Simulation summary

When monoclinic Tl2Pb3Br8 [C2/m] is calculated with HSE06, the calculated least direct gap is 3.49 eV, the calculated band gap with spin-orbit coupling is 2.98 eV and the calculated least direct gap with spin-orbit coupling is 3.00 eV.
When tetragonal SrAg2SnGe [I4mm] is calculated with r²SCAN, the energy of formation is -0.4 eV per atom.
We ran r²SCAN on rhombohedral Cs2NaRh3F12 [R-3m] and found that its hole mass (in the ab plane) is 6.2 m_e.
We ran r²SCAN on monoclinic MnAl2Se2S2 [C2] and found that its net moment is 0.0 μB per atom.
We ran r2SCAN+rVV10 shifted to the HSE06 gap on monoclinic C4H5N3O2 [P21/c] and found that its onset of direct absorption at 1 per μm is 5.18 eV, its calculated onset above band gap is 0.00 eV, its onset of direct absorption at 10 per μm is 5.22 eV, its direct absorption at 589 nm is 0.00 per μm and its efficiency of an ideal solar cell 0.5 μm thick by direct absorption is 0.0 %.
We ran r2SCAN shifted to the HSE06 gap on hexagonal Zn4InGaO7 [P63/mmc] and found that its refractive index at long wavelengths is 1.92, its electronic permittivity is 3.70, its refractive index at 589 nm is 1.99, its birefringence at long wavelengths is 0.003, its birefringence at 589 nm is 0.005 and its Abbe number is 15.
When hexagonal Ti4AuSiC2 [P-6m2] is calculated with r²SCAN, the calculated band gap with spin-orbit coupling is 0.00 eV.
We ran r²SCAN on monoclinic Ag7Zn2Ga3 [P2/m] and found that its permittivity at 633 nm (ε1) is -24 and its permittivity at 633 nm (ε2) is 15.
When monoclinic Y4Ga5Ge2 [P2/m] is calculated with r²SCAN, the states at the Fermi level per eV per atom of its element (Y 4d) is 0.68, the states at the Fermi level per eV per atom of its element (Ga 4s) is 0.051, the states at the Fermi level per eV per atom of its element (Ga 4p) is 0.29, the states at the Fermi level per eV per atom of its element (Ge 4s) is 0.015 and the states at the Fermi level per eV per atom of its element (Ge 4p) is 0.17.
We ran r²SCAN on tetragonal PrSF [P4/nmm] and found that its bulk modulus is 105 GPa.
When C19H13BF2N2O2 [Cc] is calculated with r2SCAN+rVV10, the field gradient Vzz (B) is -0.29 ×10²¹ V/m², the field gradient's asymmetry (B) is 0.71, the quadrupole coupling size (B) is 0.282 MHz and the highest NQR line (B) is 0.152 MHz.
When orthorhombic TlNiTcF6 [Imma] is calculated with r2SCAN+U, the electron density of states mass is 7.8 m_e, the effective density of conduction states at 300 K is 5.5e+20 per cm³, the distance to the next conduction band of its spin is 0.05 eV, the hole mass is 22 m_e, the hole density of states mass is 16 m_e and the effective density of valence states at 300 K is 1.6e+21 per cm³.
We ran r²SCAN on orthorhombic CuTiS3 [Pnma] and found that its calculated band gap is 0.0 eV.
When SrTmIO6 [P-31c] is calculated with r²SCAN, the electron density of states mass is 0.68 m_e, the effective density of conduction states at 300 K is 1.4e+19 per cm³, the distance to the next conduction band is 0.35 eV, the hole mass is 5.4 m_e, the hole density of states mass is 8.2 m_e and the effective density of valence states at 300 K is 5.9e+20 per cm³.
We ran r²SCAN on hexagonal Mg2Co12P7 [P-6] and found that its log moment slope with log volume is 3.44 and its hydrostatic bulk modulus is 202 GPa.
When tetragonal ZrNiP2 [P4/nmm] is calculated with r²SCAN, the colour CIELAB (L*) is 79, the colour CIELAB (a*) is 0.00, the colour CIELAB (b*) is 2 and the colour CIELAB (C*) is 2.
We ran HSE06 on trigonal MnGeTeO6 [P-31c] and found that its calculated least direct gap is 3.35 eV and its calculated band gap with spin-orbit coupling is 3.35 eV.
When anticotunnite lithium sulfide is calculated with r²SCAN, the elastic constant (C11) is 94.3 GPa, the elastic constant (C12) is 13.2 GPa, the elastic constant (C13) is 19.3 GPa, the elastic constant (C22) is 89.6 GPa, the elastic constant (C23) is 19.3 GPa and the elastic constant (C33) is 86.7 GPa.
We ran r2SCAN+rVV10 on La2GeAs [Cmcm] and found that its states at the Fermi level is 0.41 per eV per atom.
When UBr2Cl [Cmcm] is calculated with r2SCAN+rVV10, the magnetisation is 0.30 T.
When orthorhombic CaLa4Bi5 [Immm] is calculated with r2SCAN+rVV10, the band centre from the Fermi level (filled shells, Bi 6p) is -1.21 eV.
We ran r²SCAN on tetragonal Co2NiRh [I4/mmm] and found that its unscreened plasma energy of free electrons is 6.28 eV, its least unscreened plasma energy over polarisations is 6.03 eV, its plasmonic quality −ε1/ε2 at 633 nm is 0.43, its sunlight absorbed by an opaque piece is 29 %, its daylight through a 10 nm film is 17 % and its width of hyperbolic range is 0.00 eV.
We ran r2SCAN+rVV10 on cubic Sr3SbI3 [Pm-3m] and found that its distance to the next valence band is 0.00 eV.
We ran r2SCAN+U shifted to the HSE06 gap on orthorhombic BaY2CoO5 [Pnma] and found that its refractive index at long wavelengths is 2.01, its electronic permittivity is 4.04, its refractive index at 589 nm is 2.05, its birefringence at long wavelengths is 0.035, its birefringence at 589 nm is 0.040 and its Abbe number is 36.